Computed values

NdZnGa3 (space group I4mm) was studied in DFT-r2SCAN, where its V/N equals 19 Å³ per atom.
Within DFT-r2SCAN, the (001) Hf4 N5 Zr1 surface (space group I4/m) is found to have an electron work function of 2.1 eV.
Within DFT-r2SCAN, Hf3 Mg1 N4 (space group R-3m) is found to have a compression modulus of 233 GPa.
Within DFT-HSE06, Ga1 K1 Te2 (space group I-42d) is found to have a calculated band-gap energy of 2.2 eV.